We ran DD-PBE0 on HSE06 geometries on a vacancy on the O sublattice complexed with a Ti dopant on a Hf site in monoclinic hafnium oxide (P2₁/c, No. 14) (charge -2, spin 1, on the O site with 4 Hf at a mean 2.20 Å, about C1 symmetry, nucleus: Hf with 7 O at 2.07 to 2.26 Å, 3.39 Å from the atom with the most spin) (remark: hardly checked against measurements for such a metal; the isotropic part lacks core polarization) and found that its isotropic hyperfine coupling constant of ¹⁷⁷Hf is 3.79 MHz and its ¹⁷⁷Hf anisotropic hyperfine parameter b (A∥ = a + 2b) is -0.12 MHz.